Crystal & Symmetry & Case & Theory & Remark & Result \\
\hline
glassy InGaZnO$_4$ & - & O atom (neighbours Zn at 1.95 Å (which has 4 O), Zn at 1.98 Å (3 O), In at 2.08 Å (5 O), Zn at 2.23 Å (5 O); 2.74 Å from the defect) at an O vacancy holding one H (charge -1; as H on metal; the missing O was bonded to 2 In, 1 Ga and 1 Zn; nearest metals In at 1.6 Å, In at 2.0 Å, Zn at 2.2 Å, Ga at 3.3 Å and Ga at 3.4 Å) & HSE06 ΔSCF on r2SCAN geometries & not checked against measurements; a learned potential made the glass; metals trap two of the electrons, and in HSE06 such forms are almost never as stable as charge +1; without the cell's charged background, about 0.2 eV higher per unit of positive charge & core-level O 1s binding-energy shift (relative to its element's mean in the defect-free film) -0.37 eV \\
amorphous HfO$_2$ with 6.7 OH groups/nm² & - & O atom (bonded to H and C; donating an H bond to O) of intact adsorbed tBuCOOH, coverage 0.84 per nm² & PBEsol ΔSCF on r2SCAN+rVV10 geometries & not checked against measurements; one small patch, and a learned potential made the glass; at best metastable, as a reacted form is lower & core-level O 1s binding-energy shift (relative to O bonded to H and C in gaseous tBuCOOH) -1.81 eV \\
α-quartz GeO$_2$ & P3$_1$21 & substitutional Mg impurity at the Ge site, charge -2, atom: O with 1 Ge at 1.69 Å and 1 Mg at 1.93 Å, 1.9 Å from the defect & HSE06 ΔSCF on r2SCAN geometries & such values missed their lab check & core-level O 1s binding-energy shift (relative to the perfect crystal) -3.27 eV \\
(101)-oriented α-cristobalite SiO$_2$ with a single-silanol surface concentration of 4.9 × 10¹⁴ cm⁻² & - & O atom (in C12H29HfO4; bonded to C and Hf; one of 3 alike) of reacted Hf(OiPr)4 (turned into C12H29HfO4 (with H from the slab, on O)), coverage 0.61 per nm² & PBEsol ΔSCF on r2SCAN+rVV10 geometries & not checked against measurements; other products may be lower & core-level O 1s binding-energy shift (relative to O bonded to C and Hf in gaseous Hf(OiPr)4) -0.37 eV \\